crystal & space group & case & theory & remark & result \\
\hline
Ru-Al compound RuAl & Pm-3m & kink in a step parallel to the [1-11] direction on the (110) facet, unreconstructed, (6 5 -2) and (10 7 -2) kinked vicinals, kink-kink distance 8.6 and 12.0 Å, terrace width 8.0 and 8.9 Å, average of the four kink sorts & LDA on rescaled PBEsol geometries & the same calculation in r2SCAN+rVV10 missed its lab check; not converged with the slab's thickness or the k-mesh; negative in at least one functional, perhaps from numerical error or the kinks' interaction; may include a rearrangement that the flat terrace's cell can't make & kink formation energy E$_k$ 243 meV \\
Ni & Fm-3m & kink in the {100}-microfaceted close-packed step (A step) on the (111) surface, derived from the unreconstructed high-index (659) face with one kink every 8.6 Å and 8.1 Å wide terraces & RPBE on rescaled PBEsol geometries & the same calculation in r2SCAN+rVV10 missed its lab check & kink formation energy E$_k$ 149 meV; estimated mean kink–kink distance for noninteracting thermal kinks at T = 25 °C 41 nm; estimated mean kink–kink distance for noninteracting thermal kinks at T = 200 °C 5.0 nm; estimated mean kink–kink distance for noninteracting thermal kinks at T = 400 °C 1.9 nm \\